Simulation summary

With DFT-HSE06, we obtain for Cr on Ga's site in β-Ga2O3 [C2/m] (on the Ga site with 4 O neighbours at a mean 1.84 Å, net spin 1 μB at charge +2 and 2 μB at charge +1, in a metastable form at charge +1) (remark: such values missed their lab check) a 0 K emission peak width (FWHM) for capture of a CBM electron by the +2 charge state of 0.62 eV.
Calculations on the gas-phase reaction MoBr3 → MoBr2 + Br with CCSD(T)//PBE0-D3(BJ) yield a bond dissociation enthalpy (BDE) at 298 K of 319.7 kJ/mol.